First-principles data

GaOCl in Pmmn was studied in r2SCAN+rVV10 shifted to the HSE06 gap, where its energy at which direct absorption first reaches 1 per micrometre equals 5.62 eV, its calculated energy difference ΔE (absorption onset minus band gap) equals 0.27 eV, its energy at which direct absorption first reaches 10 per micrometre equals 6.14 eV, its α$_{direct}$ at λ = 589 nm equals 0.00 per μm and its ideal solar conversion efficiency of a 0.5 micron thick PV cell without phonon-assisted absorption equals 0.0 %. AlNSCl$_{3}$ in P2$_{1}$/c was studied in r2SCAN+rVV10 shifted to the HSE06 gap, where its energy at which direct absorption first reaches 1 per micrometre equals 3.62 eV, its calculated energy difference ΔE (absorption onset minus band gap) equals 0.05 eV, its energy at which direct absorption first reaches 10 per micrometre equals 3.63 eV, its α$_{direct}$ at λ = 589 nm equals 0.00 per μm and its ideal solar conversion efficiency of a 0.5 micron thick PV cell without phonon-assisted absorption equals 0.8 %. BaMgF4 in Cmc21 was studied in r2SCAN shifted to the HSE06 gap, where its energy at which direct absorption first reaches 1 per micrometre equals 9.36 eV, its calculated energy difference ΔE (absorption onset minus band gap) equals 0.04 eV, its energy at which direct absorption first reaches 10 per micrometre equals 10.06 eV, its α$_{direct}$ at λ = 589 nm equals 0.00 per μm and its ideal solar conversion efficiency of a 0.5 micron thick PV cell without phonon-assisted absorption equals 0.0 %. Mg(NO3)2 in Pca21 was studied in r2SCAN shifted to the HSE06 gap, where its energy at which direct absorption first reaches 1 per micrometre equals 5.76 eV, its calculated energy difference ΔE (absorption onset minus band gap) equals 0.05 eV, its energy at which direct absorption first reaches 10 per micrometre equals 6.45 eV, its α$_{direct}$ at λ = 589 nm equals 0.00 per μm and its ideal solar conversion efficiency of a 0.5 micron thick PV cell without phonon-assisted absorption equals 0.0 %. PbMn(SO$_{4}$)$_{2}$ in P4$_{3}$2$_{1}$2 was studied in r2SCAN+U shifted to the HSE06 gap, where its energy at which direct absorption first reaches 1 per micrometre equals 5.69 eV, its calculated energy difference ΔE (absorption onset minus band gap) equals 0.04 eV, its energy at which direct absorption first reaches 10 per micrometre equals 6.53 eV, its α$_{direct}$ at λ = 589 nm equals 0.00 per μm and its ideal solar conversion efficiency of a 0.5 micron thick PV cell without phonon-assisted absorption equals 0.0 %. Within r2SCAN+rVV10 shifted to the HSE06 gap, FrGaSeS in P-1 is found to have an energy at which direct absorption first reaches 1 per micrometre of 3.71 eV, a calculated energy difference ΔE (absorption onset minus band gap) of 0.10 eV, an energy at which direct absorption first reaches 10 per micrometre of 4.28 eV, an α$_{direct}$ at λ = 589 nm of 0.00 per μm and an ideal solar conversion efficiency of a 0.5 micron thick PV cell without phonon-assisted absorption of 0.6 %. Within r2SCAN+U+rVV10 shifted to the HSE06 gap, Ca$_{2}$MnBr$_{6}$ in P-31m is found to have an energy at which direct absorption first reaches 1 per micrometre of 5.31 eV, a calculated energy difference ΔE (absorption onset minus band gap) of 0.23 eV, an energy at which direct absorption first reaches 10 per micrometre of 5.82 eV, an α$_{direct}$ at λ = 589 nm of 0.00 per μm and an ideal solar conversion efficiency of a 0.5 micron thick PV cell without phonon-assisted absorption of 0.0 %. Within r2SCAN shifted to the HSE06 gap, KAc(SeO$_{3}$)$_{2}$ in R-3 is found to have an energy at which direct absorption first reaches 1 per micrometre of 6.02 eV, a calculated energy difference ΔE (absorption onset minus band gap) of 0.32 eV, an energy at which direct absorption first reaches 10 per micrometre of 6.04 eV, an α$_{direct}$ at λ = 589 nm of 0.00 per μm and an ideal solar conversion efficiency of a 0.5 micron thick PV cell without phonon-assisted absorption of 0.0 %. Within r2SCAN shifted to the HSE06 gap, LaNb(PO4)2(SO4) in Cc is found to have an energy at which direct absorption first reaches 1 per micrometre of 4.26 eV, a calculated energy difference ΔE (absorption onset minus band gap) of 0.24 eV, an energy at which direct absorption first reaches 10 per micrometre of 4.45 eV, an α$_{direct}$ at λ = 589 nm of 0.00 per μm and an ideal solar conversion efficiency of a 0.5 micron thick PV cell without phonon-assisted absorption of 0.0 %. Within r2SCAN shifted to the HSE06 gap, RbWAsO$_{6}$ in P312 is found to have an energy at which direct absorption first reaches 1 per micrometre of 4.03 eV, a calculated energy difference ΔE (absorption onset minus band gap) of 0.64 eV, an energy at which direct absorption first reaches 10 per micrometre of 4.59 eV, an α$_{direct}$ at λ = 589 nm of 0.00 per μm and an ideal solar conversion efficiency of a 0.5 micron thick PV cell without phonon-assisted absorption of 0.2 %. Within r2SCAN shifted to the HSE06 gap + spin-orbit coupling, Cs$_{3}$LaI$_{6}$ in P4$_{2}$/m is found to have an energy at which direct absorption first reaches 1 per micrometre of 4.01 eV, a calculated energy difference ΔE (absorption onset minus band gap) of 0.08 eV, an energy at which direct absorption first reaches 10 per micrometre of 4.33 eV, an α$_{direct}$ at λ = 589 nm of 0.00 per μm and an ideal solar conversion efficiency of a 0.5 micron thick PV cell without phonon-assisted absorption of 0.0 %. Within r2SCAN+U shifted to the HSE06 gap, V$_{4}$OF$_{11}$ in P1 is found to have an energy at which direct absorption first reaches 1 per micrometre of 2.97 eV, a calculated energy difference ΔE (absorption onset minus band gap) of 0.21 eV, an energy at which direct absorption first reaches 10 per micrometre of 3.21 eV, an α$_{direct}$ at λ = 589 nm of 0.00 per μm and an ideal solar conversion efficiency of a 0.5 micron thick PV cell without phonon-assisted absorption of 5.2 %. Within r2SCAN shifted to the HSE06 gap, H14NaO24P8Sc3 in P-1 is found to have an energy at which direct absorption first reaches 1 per micrometre of 7.27 eV, a calculated energy difference ΔE (absorption onset minus band gap) of 0.02 eV, an energy at which direct absorption first reaches 10 per micrometre of 7.42 eV, an α$_{direct}$ at λ = 589 nm of 0.00 per μm and an ideal solar conversion efficiency of a 0.5 micron thick PV cell without phonon-assisted absorption of 0.0 %. Within r2SCAN+rVV10 shifted to the HSE06 gap, C$_{17}$H$_{13}$BrN$_{4}$O$_{2}$S in P-1 is found to have an energy at which direct absorption first reaches 1 per micrometre of 3.48 eV, a calculated energy difference ΔE (absorption onset minus band gap) of 0.01 eV, an energy at which direct absorption first reaches 10 per micrometre of 3.51 eV, an α$_{direct}$ at λ = 589 nm of 0.00 per μm and an ideal solar conversion efficiency of a 0.5 micron thick PV cell without phonon-assisted absorption of 1.4 %. C$_{6}$H$_{8}$Cl$_{2}$N$_{4}$S$_{2}$ in P2$_{1}$/c was studied in r2SCAN+rVV10 shifted to the HSE06 gap, where its energy at which direct absorption first reaches 1 per micrometre equals 3.73 eV, its calculated energy difference ΔE (absorption onset minus band gap) equals 0.22 eV, its energy at which direct absorption first reaches 10 per micrometre equals 3.75 eV, its α$_{direct}$ at λ = 589 nm equals 0.00 per μm and its ideal solar conversion efficiency of a 0.5 micron thick PV cell without phonon-assisted absorption equals 0.4 %. ZnSc$_{2}$F$_{8}$ in C2/m was studied in r2SCAN shifted to the HSE06 gap, where its energy at which direct absorption first reaches 1 per micrometre equals 8.55 eV, its calculated energy difference ΔE (absorption onset minus band gap) equals 0.22 eV, its energy at which direct absorption first reaches 10 per micrometre equals 9.29 eV, its α$_{direct}$ at λ = 589 nm equals 0.00 per μm and its ideal solar conversion efficiency of a 0.5 micron thick PV cell without phonon-assisted absorption equals 0.0 %. cesium potassium zinc chloride (Cs3KZn2Cl8) in P-3m1 was studied in r2SCAN+rVV10 shifted to the HSE06 gap, where its energy at which direct absorption first reaches 1 per micrometre equals 6.20 eV, its calculated energy difference ΔE (absorption onset minus band gap) equals 0.03 eV, its energy at which direct absorption first reaches 10 per micrometre equals 7.02 eV, its α$_{direct}$ at λ = 589 nm equals 0.00 per μm and its ideal solar conversion efficiency of a 0.5 micron thick PV cell without phonon-assisted absorption equals 0.0 %. BaSrY4Cu2O10 in Pmc21 was studied in r2SCAN shifted to the HSE06 gap, where its energy at which direct absorption first reaches 1 per micrometre equals 3.82 eV, its calculated energy difference ΔE (absorption onset minus band gap) equals 0.00 eV, its energy at which direct absorption first reaches 10 per micrometre equals 3.87 eV, its α$_{direct}$ at λ = 589 nm equals 0.00 per μm and its ideal solar conversion efficiency of a 0.5 micron thick PV cell without phonon-assisted absorption equals 0.2 %. Within r2SCAN shifted to the HSE06 gap, Mg$_{2}$Ti$_{3}$O$_{8}$ in C2/m is found to have an energy at which direct absorption first reaches 1 per micrometre of 4.43 eV, a calculated energy difference ΔE (absorption onset minus band gap) of 0.32 eV, an energy at which direct absorption first reaches 10 per micrometre of 4.71 eV, an α$_{direct}$ at λ = 589 nm of 0.00 per μm and an ideal solar conversion efficiency of a 0.5 micron thick PV cell without phonon-assisted absorption of 0.0 %. C$_{17}$H$_{15}$N$_{3}$O$_{3}$ in Cc was studied in r2SCAN+rVV10 shifted to the HSE06 gap, where its energy at which direct absorption first reaches 1 per micrometre equals 3.08 eV, its calculated energy difference ΔE (absorption onset minus band gap) equals 0.01 eV, its energy at which direct absorption first reaches 10 per micrometre equals 3.14 eV, its α$_{direct}$ at λ = 589 nm equals 0.00 per μm and its ideal solar conversion efficiency of a 0.5 micron thick PV cell without phonon-assisted absorption equals 2.5 %. Cs$_{2}$Dy$_{2}$HfS$_{6}$ in C2/m was studied in r2SCAN+rVV10 shifted to the HSE06 gap (remark: 4f levels left out), where its energy at which direct absorption first reaches 1 per micrometre equals 3.62 eV, its calculated energy difference ΔE (absorption onset minus band gap) equals 0.71 eV, its energy at which direct absorption first reaches 10 per micrometre equals 3.81 eV, its α$_{direct}$ at λ = 589 nm equals 0.00 per μm and its ideal solar conversion efficiency of a 0.5 micron thick PV cell without phonon-assisted absorption equals 0.8 %. Within r2SCAN shifted to the HSE06 gap, K$_{2}$NbF$_{7}$ in P2$_{1}$/c is found to have an energy at which direct absorption first reaches 1 per micrometre of 6.96 eV, a calculated energy difference ΔE (absorption onset minus band gap) of 0.01 eV, an energy at which direct absorption first reaches 10 per micrometre of 7.53 eV, an α$_{direct}$ at λ = 589 nm of 0.00 per μm and an ideal solar conversion efficiency of a 0.5 micron thick PV cell without phonon-assisted absorption of 0.0 %. Within r2SCAN+rVV10 shifted to the HSE06 gap, C$_{12}$H$_{30}$N$_{8}$O$_{6}$Pt in P-1 is found to have an energy at which direct absorption first reaches 1 per micrometre of 3.73 eV, a calculated energy difference ΔE (absorption onset minus band gap) of 0.12 eV, an energy at which direct absorption first reaches 10 per micrometre of 3.74 eV, an α$_{direct}$ at λ = 589 nm of 0.00 per μm and an ideal solar conversion efficiency of a 0.5 micron thick PV cell without phonon-assisted absorption of 0.4 %. Pb(BF$_{4}$)Br in C2/m was studied in r2SCAN shifted to the HSE06 gap + spin-orbit coupling, where its energy at which direct absorption first reaches 1 per micrometre equals 4.32 eV, its calculated energy difference ΔE (absorption onset minus band gap) equals 0.15 eV, its energy at which direct absorption first reaches 10 per micrometre equals 4.59 eV, its α$_{direct}$ at λ = 589 nm equals 0.00 per μm and its ideal solar conversion efficiency of a 0.5 micron thick PV cell without phonon-assisted absorption equals 0.0 %.